1. Ti3Mg on amorphous ZrO2: r²SCAN (remark: a learned potential made the glass) vacuum work function of the separated metal slab 3.55 eV, unrelaxed W_sep 3.71 J m-2
2. I-4 Cu2ZnSnS4(100) on F-43m ZnS(100): r2SCAN+rVV10 with HSE06 band edges valence-band offset (Cu2ZnSnS4 minus ZnS) 0.946 eV, conduction-band offset (Cu2ZnSnS4 minus ZnS) -1.13 eV
3. AuSn4(010)/Pt2Ge(10-11), coincidence cell 2: r2SCAN+rVV10 W_sep 2.21 J m-2, minimum atom–atom distance between film and substrate 2.62 angstrom, work function difference (AuSn4 minus Pt2Ge) -0.670 eV
4. Cu2CdSnTe4(101)/Bi2Te2Se(0001) junction: r2SCAN+rVV10 with HSE06 band edges valence-band offset (Cu2CdSnTe4 minus Bi2Te2Se) 0.403 eV, conduction-band offset (Cu2CdSnTe4 minus Bi2Te2Se) 0.618 eV
5. NiPt on amorphous Al2O3: r²SCAN (remark: a learned potential made the glass; this method failed a lab check: effective work function on HfO₂) effective workfunction Φ_eff 5.12 eV
6. vertical MoSeTe/HfSSe heterostructure of monolayers: HSE06 with r2SCAN's spin-orbit shift (remark: unreliable, as it has next to no gap) computed bandgap of HfSSe 1.41 eV, computed bandgap of MoSeTe 1.59 eV
7. P4/nmm LaOCl(001) on C2/m Ga2O3(100): r2SCAN+rVV10 with HSE06 band edges valence-band offset (LaOCl minus Ga2O3) -0.261 eV, conduction-band offset (LaOCl minus Ga2O3) 1.17 eV
8. vertical PtSe2/MoTeSe heterostructure of monolayers: r2SCAN+rVV10 with HSE06 band edges conduction-band offset (PtSe2 minus MoTeSe) 0.0766 eV